When CWZr (Pm, no. 6) is calculated with DFT-LDA (remark: doubtful: it includes the strain energy of another functional's geometry), the relative energy vs. Ima2 ordering is -20.80 meV/atom.

We ran r2SCAN meta-GGA on GaSeTeTl (Ama2, no. 40) (remark: doubtful: it includes the strain energy of another functional's geometry) and found that its relative energy vs. Ima2 ordering is -1.152 meV/atom.